Calculated properties

Crystal	Symmetry	Functional	Result
TeO2	C2/c, #15	r2SCAN+rVV10	5s-projected electron count per Te site in the occupied bands 1.5; band center ε_5s − E_VBM of occupied Te states -8.81 eV; 5p-projected electron count per Te site in the occupied bands 1.9; band center ε_5p − E_VBM of occupied Te states -4.63 eV; 2p-projected electron count per O site in the occupied bands 4.9; band center ε_2p − E_VBM of occupied O states -3.18 eV
V6FeGa	Pm-3	r2SCAN	4p-projected electron count per Ga site in the occupied bands 2.7; normalized first moment of the occupied Ga 4p projected density of states about EF -3.15 eV
Cu2MgO4	P3m1, #156	r2SCAN	3d-projected electron count per Cu site in the occupied bands 8.9; normalized first moment of the occupied Cu 3d projected density of states about EF -3.74 eV; 2p-projected electron count per O site in the occupied bands 5.1; normalized first moment of the occupied O 2p projected density of states about EF -3.30 eV
Sc3Ru2Ga4	C2/m, #12	r2SCAN	3d-projected electron count per Sc site in the occupied bands 1.8; normalized first moment of the occupied Sc 3d projected density of states about EF -2.05 eV; 4d-projected electron count per Ru site in the occupied bands 7.5; normalized first moment of the occupied Ru 4d projected density of states about EF -2.09 eV; 4s-projected electron count per Ga site in the occupied bands 1.1; normalized first moment of the occupied Ga 4s projected density of states about EF -6.69 eV